C16H36Ag2N4O5 in C2 was studied in r²SCAN+rVV10 shifted to the HSE06 gap, where its onset of direct absorption at 1 per μm equals 5.65 eV, its theoretical onset above band gap equals 0.27 eV, its onset of direct absorption at 10 per μm equals 6.51 eV, its direct absorption at 589 nm equals 0.00 per μm and its efficiency of an ideal solar cell 0.5 μm thick by direct absorption equals 0.0 %.
Li5SnAs3 in C2/c, no. 15 was studied in HSE06, where its theoretical band gap equals 0.00 eV.
Within r2SCAN, ZnAlF5 in Immm, no. 71 is found to have a mean Bader basin volume (Zn) of 9.2 Å³, a mean Bader basin volume (Al) of 3.0 Å³ and a mean Bader basin volume (F) of 13.7 Å³.
Within r2SCAN, Mg4Pt15Al in P4/mmm, no. 123 is found to have a mean Bader basin volume (Mg) of 4.9 Å³, a mean Bader basin volume (Pt) of 18.4 Å³ and a mean Bader basin volume (Al) of 5.1 Å³.
TaVCo2Sn2 in Pm, no. 6 was studied in r2SCAN, where its mean Bader charge (Ta) equals 1.20 e, its mean Bader charge (V) equals 1.05 e, its mean Bader charge (Co) equals -1.07 e and its mean Bader charge (Sn) equals -0.05 e.
Nb3V in Fm-3m was studied in r2SCAN, where its largest spin moment within a sphere equals 1.58 μB.
Within r²SCAN+rVV10, Rb2LiInAs2 in Ibam, no. 72 is found to have a mean electron mass of 0.17 m_e.
Within r2SCAN, AgPdPt2O6 in Cmmm, no. 65 is found to have a plasma frequency of 1.89 eV, a rms Fermi velocity of 2.55 ×10⁵ m/s, a resistivity times mean free path of 36.9 ×10⁻¹⁶ Ω m², a lowest plasma frequency of 1.72 eV, a highest plasma frequency of 2.20 eV and a resistivity times mean free path along best axis of 28.1 ×10⁻¹⁶ Ω m².